Task: estimate the B3LYP-D4/C-PCM result for the first transition state in the aqueous cleavage of the Si-O bond of Si(CH=CH2)(CH3)2-OSiH3 (a cluster model of a silylated oxide or low-k film) by water (helped by H3PO4) (3 further explicit waters, etchant at 1 mol/L, associative path; at this point: Si-O forms and 2 H transfers).
Answer: Si–O distance to the leaving group 1.859 angstrom, imaginary-mode frequency νi (magnitude) 164 cm⁻¹, d(Si–O) of the forming bond 2.332 angstrom and ∠(incoming group···central atom–leaving group) 178 deg

Task: estimate the transition-state theory with Eckart tunneling on PW6B95-D3(BJ)//ωB97X-D3(BJ) result for the gas-phase reaction CoCp(CO) + Si(OOH)(OSiH3)3 → CoH(OOSi(OSiH3)3)Cp(CO) (second reactant: a molecular model of a hydroperoxide; surface modeled: silica) (remark: not checked against measurements; needs a change of spin, so may be far slower).
Answer: base-10 logarithm of the bimolecular rate constant in cm³ molecule⁻¹ s⁻¹ for the singlet path at 100 °C in the high-pressure limit -27.5, base-10 logarithm of the bimolecular rate constant in cm³ molecule⁻¹ s⁻¹ for the singlet path at 200 °C in the high-pressure limit -25.5, base-10 logarithm of the bimolecular rate constant in cm³ molecule⁻¹ s⁻¹ for the singlet path at 300 °C in the high-pressure limit -24.2 and base-10 logarithm of the bimolecular rate constant in cm³ molecule⁻¹ s⁻¹ for the singlet path at 400 °C in the high-pressure limit -23.3

Task: estimate the ωB97M-V/SMD//B3LYP-D4 result for the aqueous cleavage of the Ge-Ge bond of GeH2(OH)-GeH3 (a cluster model of germanium) by HF with H3O⁺ (3 further explicit waters, etchant at 1 mol/L, its parts already together, direct path with no adduct) (remark: this method missed its lab check; the change with temperature is unreliable; ωB97M-V's barriers for Ge and SiGe are far above those from measured etch rates).
Answer: Gibbs energy of activation at 80 °C taken as the largest increase from the reactants or any preceding minimum 163.8 kJ mol⁻¹ and log10 of the per-bond transition state theory rate in s⁻¹ at 80 °C with 1 M preformed etchant complex -11.4

Task: estimate the r2SCAN+rVV10 result for the band of the Si-O stretch of O bonded to Mo and Si (mixed with the Mo-O stretch of O bonded to Mo and Si; one mode per cell) at the reacting site after the step O-MoCl4* + NH3 → O-MoCl3(NH2)* + HCl (earlier: MoCl5 binds at O-H and loses Cl as HCl) on (101)-oriented alpha-cristobalite SiO2 with 4.9 Q3 Si-OH surface sites per nm² (1.6 nm² cell) (remark: such values missed their lab check in r2SCAN+rVV10; the product may have lower forms).
Answer: harmonic wavenumber 970 cm⁻¹ and harmonic frequency with H replaced by D 969 cm⁻¹

Q: What does r2SCAN+rVV10 give for a t-HfO2 (112) slab in vacuum (P42/nmc, 8 cation layers) (indexed on a 3.6 × 3.6 × 5.2 Å cell, with 1 NH3 taken up on each face per 36 Å² cell) (remark: not checked against measurements; it may have no barrier to the lower form; sensitive to the arrangement of H; only metastable)?
A: The effective coordination number in cation layer 1, counted from the surface with the higher vacuum level is 5.7, the effective coordination number in cation layer 2, counted from the surface with the higher vacuum level is 6.1, the effective coordination number in cation layer 3, counted from the surface with the higher vacuum level is 7.1, the effective coordination number in cation layer 4, counted from the surface with the higher vacuum level is 6.2, the effective coordination number in cation layer 5, counted from the surface with the higher vacuum level is 6.4 and the effective coordination number in cation layer 6, counted from the surface with the higher vacuum level is 6.7.

Task: estimate the rev-vdW-DF2 result for atomic P on the Ru(10-11) surface (1.5 P atoms/nm², most stable site).
Answer: smallest of the three phosphorus vibration frequencies in the rigid-lattice approximation 250 cm⁻¹, P vib. freq. (fixed host, 2nd highest of 3 modes) 264 cm⁻¹ and vibrational wavenumber of P in the frozen host (highest of its three modes) 290 cm⁻¹

Task: estimate the r2SCAN+rVV10 result for layered hexagonal (held flat) GaN with Mg on 16.7% of the cation sites and Hf on 16.7% of the cation sites (clamped to the wurtzite phase's (0001) plane at -2% biaxial strain, one quasi-random Ga32Mg8Hf8N48 cell) (remark: not checked against measurements).
Answer: a-axis length 3.213 angstrom and c-axis length 5.096 angstrom

Task: estimate the r2SCAN with half a core hole result for an O atom (neighbours Zn at 1.95 Å (which has 4 O), Zn at 2.14 Å (5 O), In at 2.24 Å (5 O), In at 2.27 Å (6 O)) in amorphous In-Zn oxide (In:Zn = 1:3) (defect-free, quenched sample 6, 1 eV broadening, energy scale calibrated to ZnO's measured peak) (remark: not checked against measurements; a learned potential made the glass).
Answer: oxygen K-edge photoabsorption cross section at peak 1 of 3 1.09 Mb, σ_abs at O K-edge peak 2 of 3 1.16 Mb and maximum cross-section of the 3rd of 3 peaks in the O K-edge absorption spectrum 0.60 Mb

Q: What does r2SCAN+rVV10//rev-vdW-DF2 give for SiHI2 adsorbed on Si-terminated C54-TiSi2(111) precovered with 3.9 (Cp) per nm² (1.82 nm² cell) (remark: the same calculation in rev-vdW-DF2 missed its lab check on clean surfaces; the layer rearranges into a higher form than its reference, and a lower one may exist; an adsorbed state may be short-lived; the layer has a lower arrangement that the search missed; the clean surface's cell may differ in width)?
A: The ΔΔE_ads vs. clean surface (positive = weaker binding) is 1.21 eV.

Q: What does DFT (LDA) give for Ga-substituted Pbca ZrO2 (antipolar orthorhombic), Ga/(all cations) = 6.25%, compensating O vacancy site fraction = 1.56% (clamped to the polar phase's (111) plane at +1% biaxial strain, in its own lowest orientation, one quasi-random Zr30Ga2O63 cell) (remark: not checked against measurements)?
A: The ΔE relative to the polar Pca2_1 film is 4.6 meV per formula unit.

Q: What does PBE0-D3(BJ)//ωB97X-D3(BJ) give for the gas-phase silylation ReCl5 + SiHCl3 → Re(SiCl3)Cl4 + HCl (remark: not checked against measurements; strong spin-orbit coupling is left out)?
A: The enthalpy of activation at 298 K (triplet pathway, from separated reactants) is 105.0 kJ mol⁻¹.

Q: What does HSE06 on r2SCAN+rVV10 geometries give for monoclinic (P21/c) HfO2 with Lu on 6.25% of the cation sites and compensating vacancies on 1.56% of the O sites (clamped to the polar phase's (111) plane at 0% biaxial strain, in its own lowest orientation, one quasi-random Hf30Lu2O63 cell) (remark: not checked against measurements; the monoclinic phase is strongly distorted)?
A: The calculated VBM–CBM gap (counting any defect levels) is 5.30 eV.

Task: estimate the RPBE//rev-vdW-DF2 result for the dissociation of Al(acac)(CH3)* into Al(CH3)* and acac* on Al/Ru-terminated RuAl(110) (acac: acetylacetonate) (remark: DFT didn't follow the whole path).
Answer: Ea from the adsorbed reactant 0.61 eV

Q: What does optB88-vdW//rev-vdW-DF2 give for the reaction Ni(Me-amd)2(g) + 2 N2H4(g) → Ni(s) + 8 HCN(g) + 9 H2(g) (Me-amd: N,N'-dimethylacetamidinate) (remark: this method missed its lab check, putting depositions too far uphill)?
A: The electronic energy change of the reaction, ΔE is 10.80 eV, the ΔrG at 200 °C, pi = 1 bar for every gas is -0.92 eV, the ΔrG at 300 °C, pi = 1 bar for every gas is -2.84 eV and the ΔrG at 400 °C, pi = 1 bar for every gas is -4.78 eV.

Task: estimate the HSE06 ΔSCF on r2SCAN geometries result for tin at the zinc position in zinc-blende ZnS in #216 (charge +2, atom: S with 1 Sn at 2.42 Å and 3 Zn at 2.44 Å, 2.4 Å from the defect) (remark: such values missed their lab check, which had only other elements).
Answer: S 2p binding energy shift with respect to the pristine bulk 1.51 eV

Q: What does RPBE//r2SCAN+rVV10 give for the reaction Al(N2H4)* + N2H4(g) → Al(N2H4)2* at a top Al atom (originally bonded to 5 F) on α-AlF3(01-12) at its fivefold site (1.92 nm² cell) (remark: not checked against measurements; a state may be metastable)?
A: The energy change on ligand uptake is 0.71 eV.